Calculated properties

Crystal, Symmetry, System, Functional, Calculated direct gap Eg^dir [eV]
orthorhombic BiLaS5Sn, No. 62, -, r²SCAN+rVV10, 0.93
monoclinic GaN5Zr3, No. 12, without spin polarization, r2SCAN meta-GGA, 1.24